crystal, symmetry, method, energy of formation [eV per atom]
farringtonite-type Co3(PO4)2, "P21/c, No. 14", r2SCAN+U, -2.0
Nb4Tc3Si, "P4mm, No. 99", r2SCAN meta-GGA, -0.3
Cs4CrP2I2, "P2/m, No. 10", r2SCAN+rVV10, -1.0
LaAlS3, "Pnma, No. 62", DFT (PBE), -1.6
NaCaTiOsO6, "P21, No. 4", r2SCAN+U, -2.5
NiP2O6, "C2/c, No. 15", r2SCAN+U, -2.2
CaPtO3, Cmcm, HSE06 hybrid DFT, -1.6
CuMnSeI, "I212121, No. 24", HSE06 hybrid DFT, -0.7
CaPtO2, "C2/m, No. 12", HSE06 hybrid DFT, -1.7
KCuH2, "Fddd, No. 70", r2SCAN meta-GGA, -0.2
NaNi2O4, "C2/m, No. 12", r2SCAN meta-GGA, -1.2
A15 V3Sb, -, DFT (PBE), -0.2
BaMg5P4, "P-3m1, No. 164", r2SCAN meta-GGA, -0.9
UPt2, "Cmcm, No. 63", DFT (PBE), -0.7
RbMn2Be2As3, "P4mm, No. 99", r2SCAN+rVV10, -0.4
Mg4CdS5, R-3m, HSEsol, -1.4